HSE06 hybrid DFT run on GaN, Ca_Ga-Mn_Ga associate, charge -1, spin 2, about Cs symmetry, nucleus: Ga with 4 N at 1.94 to 1.95 Å, 3.14 Å from the atom with the most spin, mean of 2 alike (remark: the isotropic part lacks core polarization) finished: isotropic hyperfine parameter a(⁶⁹Ga) = 13.5 MHz, ⁶⁹Ga anisotropic hyperfine parameter b (A∥ = a + 2b) = 0.87 MHz
DD-PBE0 on HSE06 geometries run on β-Ga2O3 (C2/m), Be on Ga's site next to In on Ga's site, charge +1, spin 1, on the Ga site with 4 O at a mean 1.84 Å and the Ga site with 6 O at a mean 2.00 Å, about C1 symmetry, nucleus: Ga with 6 O at 1.91 to 2.11 Å, 4.19 Å from the atom with the most spin (remark: the isotropic part lacks core polarization) finished: isotropic hyperfine parameter a(⁶⁹Ga) = -16.3 MHz, ⁶⁹Ga anisotropic hyperfine parameter b (A∥ = a + 2b) = -0.17 MHz